DFT results

Q: What does DFT-PBE give for rhombohedral RuAl (ruthenium aluminide) (No. 166)?
A: The out-of-plane (c-axis) ρλ product is 5.759 10⁻¹⁶ Ω m².

Task: estimate the HSE06@PBE result for rhombohedral ordered GaSe0.5S0.5 (No. 160).
Answer: computed electronic band gap 1.8 eV

Task: estimate the LAK result for a neutral Pt vacancy in Na2PtC2 (P-3m1) (30-atom cell, from the pure elements) (remark: doubtful: it includes the strain energy of another functional's geometry).
Answer: energy of formation 2.2 eV

Task: estimate the PBE+D3(BJ) result for Hg substituting for Al in MgInAlO4 (R3m) (1 in 4).
Answer: computed widest gap in the density of states around E_F 1.317 eV and computed occupied-unoccupied gap 0.000 eV

Task: estimate the revPBE+D3(BJ) result for monoclinic Ca5CdO6 (No. 10).
Answer: atomic volume 14 Å3/atom

Task: estimate the DFT-PBE result for W(Hf) in hexagonal HfTa2NbN4 (No. 187) (1 in every 4 substituted) (remark: doubtful: it includes the strain energy of another functional's geometry).
Answer: substitutional energy 3.0 eV

Task: estimate the hybrid DFT (HSE06) result for rhombohedral K4ZnP2(11-20) (No. 166) (film 8.5 angstroms in thickness).
Answer: electron affinity (EA) 2.2 eV

Task: estimate the DFT (r2SCAN) result for antifluorite magnesium plumbide(110) (film 4.9 angstroms in thickness).
Answer: ionization potential (IP) 3.8 eV

Q: What does DFT-PBE give for Cu(i)^× in hexagonal CaCu5 (No. 191) (supercell size: 36 atoms)?
A: The largest atomic shift in the host crystal is 0.586 Å.

Task: estimate the LDA+SOC result for the (111) face of cubic AcH2 (actinium dihydride) (No. 225) (film 13.5 angstroms in thickness).
Answer: WF 2.6 eV

Q: What does PBE+D3(BJ) give for Sb substituting for Se (site 4 of 4) in Sn3S2Se4 (P3m1) (1 in 16)?
A: The a-axis length is 3.797 Å, the unit-cell parameter c is 17.77 Å, the average distance from the dopant site to its 3 nearest neighbors is 2.713 Å and the change in cell volume per atom is -0.454 %.

Task: estimate the DFT-PBEsol result for trigonal Al3BiAsSb (No. 156).
Answer: atomic volume 28 Å3/atom